{"compound": "Ga2InScO6", "space_group": "Imm2, No. 44", "method": "DFT (r2SCAN)", "energy of mixing from InGaO3 and ScGaO3 in the P63/mmc structure [meV/atom]": 15.32}